Calculated properties

- TcAg2Zn [P4/nmm], no spin: r²SCAN volume 16 Å^3/atom